DFT results

compound, system, theory, remark, quadrupole coupling C_Q of ¹¹⁵In [MHz]
amorphous InGaZnO4, "In atom (bonded to 5 O; 3.93 Å from the defect) at an O vacancy (charge 0; the missing O was bonded to 1 In, 1 Ga and 2 Zn; nearest metals In at 1.7 Å, Ga at 1.7 Å, Zn at 2.4 Å, Zn at 2.8 Å and In at 3.6 Å)", LAK on r²SCAN geometries, "such values missed their lab check, which had only other elements; a learned potential made the glass; the sign means little, as η is near 1", 159